amorphous InGaZnO4, Ga atom (bonded to 4 O; 3.42 Å from the defect) at an O vacancy holding one H (charge +1; as H on metal; the missing O was bonded to 1 Ga and 2 Zn; nearest metals Zn at 1.9 Å, Zn at 2.1 Å, Ga at 2.1 Å, Zn at 2.8 Å and In at 3.3 Å) by r2SCAN (remark: such values missed their lab check; a learned potential made the glass; includes a lasting rearrangement of the glass) -> nuclear quadrupole coupling constant C_Q of ⁷¹Ga -28.8 MHz, quadrupolar asymmetry 0.57